Simulation summary

| compound | system | functional | remark | dissociation energy at 0 K [eV] |
|---|---|---|---|---|
| gas-phase dissociation InMe2(iPr-amd) → InMe(iPr-amd) + CH3 | iPr-amd: N,N'-diisopropylacetamidinato | B2GP-PLYP-D3(BJ)//ωB97X-D3(BJ) | not checked against measurements | 2.75 |
| gas-phase dissociation GaMe3(thf) → GaMe3 + THF | thf: tetrahydrofuran | PBE0-D3(BJ)//ωB97X-D3(BJ) | not checked against measurements | 0.57 |
| the gas-phase dissociation La(NCO)3 → La(NCO)2 + NCO | - | B2GP-PLYP-D3(BJ)//ωB97X-D3(BJ) | not checked against measurements | 5.32 |
| the gas-phase dissociation P(NEtMe)2(OH) → P(NEtMe)2 + OH | - | ωB97M-V//ωB97X-D3(BJ) | not checked against measurements | 4.19 |
| gas-phase dissociation Sc(iPr)Cl2 → ScCl2 + iPr | - | PBE0-D3(BJ)//ωB97X-D3(BJ) | not checked against measurements | 2.70 |
| the gas-phase dissociation TeH(NEt2) → TeH + NEt2 | - | r²SCAN-D4//ωB97X-D3(BJ) | not checked against measurements | 1.40 |
| the gas-phase dissociation NbF4(NCO) → NbF4 + NCO | - | CCSD(T)//ωB97X-D3(BJ) | not checked against measurements | 3.88 |
| gas-phase dissociation GeMe3(O2CH) → GeMe3 + O2CH | - | CCSD(T)//ωB97X-D3(BJ) | not checked against measurements | 4.75 |
| gas-phase dissociation LaH(OiPr)2 → LaH(OiPr) + OiPr | - | ωB97M-V//ωB97X-D3(BJ) | not checked against measurements | 4.92 |
| the gas-phase dissociation PMe2(SiMe3) → PMe2 + SiMe3 | - | ωB97M-V//ωB97X-D3(BJ) | not checked against measurements | 3.13 |
| the gas-phase dissociation Hf(GeH3)(NMe2)3 → Hf(GeH3)(NMe2)2 + NMe2 | - | ωB97M-V//ωB97X-D3(BJ) | not checked against measurements | 4.42 |
| the gas-phase dissociation SeCl(NHtBu) → SeCl + NHtBu | - | PBE0-D3(BJ)//ωB97X-D3(BJ) | not checked against measurements | 2.52 |
| loss of the hmds ligand from gas-phase PH2(hmds) to give PH2 | hmds: bis(trimethylsilyl)amido | PBE0-D3(BJ)//ωB97X-D3(BJ) | not checked against measurements | 3.28 |
| gas-phase dissociation Se(NEtMe)2 → Se(NEtMe) + NEtMe | - | CCSD(T)//ωB97X-D3(BJ) | not checked against measurements | 1.87 |
| the gas-phase dissociation ScPhCl2 → ScPhCl + Cl | - | PBE0-D3(BJ)//ωB97X-D3(BJ) | not checked against measurements | 5.22 |
| the gas-phase dissociation Te(NEtMe)2 → Te(NEtMe) + NEtMe | - | PBE0-D3(BJ)//ωB97X-D3(BJ) | not checked against measurements | 1.62 |
| the gas-phase dissociation ScH(NMe2)2 → Sc(NMe2)2 + H | - | ωB97M-V//ωB97X-D3(BJ) | not checked against measurements | 3.28 |
| gas-phase dissociation Ti(vinyl)(NMe2)3 → Ti(NMe2)3 + C2H3 | - | ωB97M-V//ωB97X-D3(BJ) | not checked against measurements | 3.08 |
| WF4Cl2 → WF3Cl2 + F (gas phase) | - | CCSD(T)//ωB97X-D3(BJ) | not checked against measurements; some of this molecule's thresholds have a large triples correction | 4.34 |
| gas-phase dissociation LaCl3(NHMe2) → LaCl3 + HNMe2 | - | CCSD(T)//ωB97X-D3(BJ) | not checked against measurements | 1.48 |
| NbCl5(thf) → NbCl4(thf) + Cl in the gas phase | thf: tetrahydrofuran | B2GP-PLYP-D3(BJ)//ωB97X-D3(BJ) | not checked against measurements | 3.03 |
| gas-phase dissociation MoO2(NH2)(iPr-amd) → MoO2(NH2) + iPr-amd | iPr-amd: N,N'-diisopropylacetamidinato | PBE0-D3(BJ)//ωB97X-D3(BJ) | not checked against measurements | 3.78 |
| gas-phase dissociation CuCp(OH2) → CuCp + H2O | - | CCSD(T)//ωB97X-D3(BJ) | not checked against measurements | 0.96 |
| gas-phase dissociation ScCl2(NHtBu) → ScCl(NHtBu) + Cl | - | ωB97M-V//ωB97X-D3(BJ) | not checked against measurements | 5.34 |